* Al2As2Ga2NP (Pm): GFN1-xTB (tight binding) mixing energy relative to Ga2Al2NP3 and Ga2Al2NAs3 in the Pm structure -19.21 meV/atom
* Al2AsGa2NP2 (Pm): DFT (PBE) mixing energy relative to Ga2Al2NP3 and Ga2Al2NAs3 in the Pm structure 13.74 meV/atom